Crystal & Space group & Case & Method & Remark & Result & experiment \\
\hline
ZnSnO$_3$ & C2/m, monoclinic & - & LDA & - & E$_f$ -1.83 eV per atom & - \\
L12 Pd$_3$Fe(111) slab & - & 6.6 Å thick layer & PBEsol & doubtful & density of states N(E) averaged over approximately E$_F$ ± 0.2 eV 1.038 states/eV per atom; spin polarization P close to the Fermi level -33.98 % & - \\
Sn$_2$GeSe$_6$ & C2/m, monoclinic & - & SevenNet-0+D3(BJ) (machine-learned potential) & - & VRH shear modulus G 10.91 GPa; aggregate Young's modulus Y (VRH) 28.48 GPa; Poisson's ratio (Voigt–Reuss–Hill average) 0.305 & - \\
InGaTe$_5$(100) slab & I-4, tetragonal & 11.9 Å thick layer & HSE06@PBE & - & calculated band gap E$_g$ 1.67 eV & - \\
FeI$_2$ & P-3m1, trigonal & ultrathin sheet, N = 3 layers & PBEsol & - & E$_{vac}$ − E$_F$ 4.81 eV & - \\
zinc-blende GaSb & F-43m & (110) surface, 8.6 Å film & PBEsol & - & ionization potential 4.53 eV & ionisation energy = 4.76 eV (single crystal, (110) face, photoelectric threshold) \\
defect chalcopyrite CdAl$_2$Te$_4$ & - & Li on the Cd site (Li$_{Cd}$), 1-in-5 replacement & PBE & - & calculated largest eigenvalue gap in the neighborhood of the Fermi level 1.756 eV; calculated occupied-unoccupied gap 0.000 eV & - \\
SrCaTi2O6 & I-42m & - & PBEsol & doubtful: it includes the strain energy of another functional's geometry & E$_f$ -3.40 eV per atom & - \\
Si-II(110) slab & - & 6.8 Å thick layer & PBE & - & E$_{vac}$ − E$_F$ 4.89 eV & Si (Fd-3m): work function = 4.7 eV (single crystal, (110) face, clean reconstructed surface) \\
Cd$_2$SSe(11-20) slab & P3m1, trigonal & 4.2 Å thick layer & PBEsol & - & mean nearest-neighbour (NN) spacing 2.480 Å; slab thickness between the outermost nuclei 2.716 Å; shortest interatomic distance 2.447 Å & - \\
β-InSe & P63/mmc & P substituting for Se, 1 in 16 & B3LYP & doubtful & net spin magnetic moment per cell 0.500 μB; maximum spin magnetic moment on a single atom 0.143 μB & - \\
Pt$_5$S$_2$Se$_8$ & P-3m1, trigonal & Sb on the Se site (Sb$_{Se}$) (site 2 of 4), Sb doping level: 12.5% & SCAN & - & density of states N(E) averaged over approximately E$_F$ ± 0.4 eV 0.222 states/eV per atom & - \\
K$_2$BiNbO$_6$ & Fm-3m, cubic & F on the O site (F$_{O}$), 1-in-18 replacement & PBE & - & a-axis lattice constant 8.329 Å; mean distance between the dopant and its 2 nearest neighbours 2.211 Å; change in average atomic volume 2.965 % & - \\
ScAg & - & (110) film, about 10 Å thick, with Li for the outermost Sc & PBEsol & - & density of states N(E) averaged over approximately E$_F$ ± 0.2 eV 0.556 states/eV per atom & - \\
Pb$_2$HfTiO$_6$ & I4/m, tetragonal & - & MACE-MPA-0 (machine-learned potential) & - & E$_f$ -2.58 eV per atom & - \\
WMoSe$_2$Te$_2$ & Pm, monoclinic & ultrathin sheet, 1-layer & PBE+D3(BJ) & - & E$_{vac}$ − E$_{CBM}$ 3.57 eV & - \\
cesium magnesium tribromide (CsMgBr3) & R-3m & - & PBE0@PBE & - & calculated band gap E$_g$ 5.68 eV & - \\
Pt$_2$GeSi & Pmc2$_1$, orthorhombic & - & PBE & - & a-axis lattice constant 3.691 Å; unit-cell parameter b 6.101 Å; cell parameter along the c axis 5.738 Å; density 12.62 g/cm^3; mean nearest-neighbour (NN) spacing 2.450 Å; shortest interatomic distance 2.405 Å & - \\
Ge$_6$Si & C2/m, monoclinic & Sb on the Ge site (Sb$_{Ge}$) (site 3 of 6), 1-in-36 replacement & PBEsol & - & calculated occupied-unoccupied gap 0.000 eV & - \\
LiAuSn(10-10) slab & P6$_3$/mmc, hexagonal & 16.4 Å thick layer & PBE & - & mean nearest-neighbour (NN) spacing 2.814 Å; slab thickness between the outermost nuclei 15.15 Å; shortest interatomic distance 2.674 Å & - \\
tetragonal Mn$_3$Ga & - & neutral Ga vacancy (V$_{Ga}$), periodic cell with 32 atoms & PBEsol & - & average displacement of first-nearest-neighbor atoms away from the defect site -0.071 Å; greatest distance moved by any host atom 0.084 Å & - \\
CoNiB$_2$(010) slab & Amm2, orthorhombic & 8.8 Å thick layer & WC & - & density of states N(E) averaged over approximately E$_F$ ± 0.2 eV 0.525 states/eV per atom & - \\
zinc-blende InSb(110) slab & F-43m, cubic & 9.3 Å thick layer & r2SCAN & - & ionization potential 4.80 eV & ionisation energy = 4.77 eV (single crystal, (110) face, 300 K, p-type, 5e14 cm-3, photoelectric emission) \\
ZnO(110) slab & F-43m, cubic & 4.8 Å thick layer & PBEsol & - & ionization potential 5.89 eV & ZnO (P63mc): ionisation energy = 7.82 eV (photoemission threshold) \\